When a missing N atom neighboring Ge substituting for Ga in GaN (charge +1, spin 1/2, about C3v symmetry, nucleus: Ga with 3 N at 1.94 Å, 3.19 Å from the atom with the most spin, mean of 3 alike) is calculated with r²SCAN on HSE06 geometries (remark: the isotropic part lacks core polarization; in a test radical the isotropic part was over 25% off the all-electron value), the isotropic ⁶⁹Ga hyperfine coupling a is 294 MHz and the axial ⁶⁹Ga hyperfine coupling b (A∥ = a + 2b) is 16.8 MHz.
When O substituting for As neighboring Be substituting for Ga in GaAs (charge -1, spin 1/2, about Cs symmetry, nucleus: Ga with 4 As at 2.45 to 2.46 Å, 4.05 Å from the atom with the most spin, mean of 2 alike) is calculated with DFT-HSE06 (remark: this charge is never the stable one; the isotropic part lacks core polarization), the isotropic ⁶⁹Ga hyperfine coupling a is 138 MHz and the axial ⁶⁹Ga hyperfine coupling b (A∥ = a + 2b) is 5.59 MHz.
We ran PBEsol on HSE06 geometries on a missing Ga atom neighboring Sn substituting for Ga in β-Ga₂O₃ in #12 (charge 0, spin 1, on the Ga site with 4 O at a mean 1.84 Å and the Ga site with 4 O at a mean 1.84 Å, about C2h symmetry, nucleus: Ga with 4 O at 1.82 to 1.86 Å, 4.28 Å from the atom with the most spin, mean of 2 alike) (remark: the isotropic part lacks core polarization) and found that its isotropic ⁶⁹Ga hyperfine coupling a is -3.74 MHz and its axial ⁶⁹Ga hyperfine coupling b (A∥ = a + 2b) is 0.15 MHz.
When Nb substituting for Ga in GaP (charge +1, spin 1/2, about D2d symmetry, nucleus: Ga with 4 P at 2.35 to 2.38 Å, 3.91 Å from the atom with the most spin, mean of 8 alike) is calculated with r²SCAN on HSE06 geometries (remark: the isotropic part lacks core polarization; in a test radical the isotropic part was over 25% off the all-electron value), the isotropic ⁶⁹Ga hyperfine coupling a is 95.6 MHz and the axial ⁶⁹Ga hyperfine coupling b (A∥ = a + 2b) is 4.77 MHz.
We ran PBEsol on HSE06 geometries on a missing O atom neighboring Ga substituting for Al in α-Al₂O₃ in #167 (charge +1, spin 1/2, about C1 symmetry, nucleus: Ga with 5 O at 1.90 to 2.06 Å, part of the defect and with the most spin) (remark: this charge is never the stable one; the isotropic part lacks core polarization) and found that its isotropic ⁶⁹Ga hyperfine coupling a is 1268 MHz and its axial ⁶⁹Ga hyperfine coupling b (A∥ = a + 2b) is 52.2 MHz.
When the Li interstitial neighboring Ga substituting for Si in alpha-quartz SiO₂ in #154 (charge +1, spin 1/2, about C1 symmetry, nucleus: Ga with 4 O at 1.74 to 1.93 Å and 1 Li at 2.63 Å, part of the defect, 1.93 Å from the atom with the most spin) is calculated with PBEsol on HSE06 geometries (remark: HSE06, which gave the structure, may spread the hole too far; the isotropic part lacks core polarization), the isotropic ⁶⁹Ga hyperfine coupling a is -56.6 MHz and the axial ⁶⁹Ga hyperfine coupling b (A∥ = a + 2b) is -1.02 MHz.
We ran PBEsol on HSE06 geometries on Os substituting for Ga in InGaZnO₄ in #10 (Ga and Zn ordered in rows, charge 0, spin 3/2, about Cs symmetry, nucleus: Ga with 5 O at 1.84 to 2.24 Å, 3.44 Å from the atom with the most spin, mean of 2 alike) (remark: the isotropic part lacks core polarization) and found that its isotropic ⁶⁹Ga hyperfine coupling a is 65.9 MHz and its axial ⁶⁹Ga hyperfine coupling b (A∥ = a + 2b) is 2.44 MHz.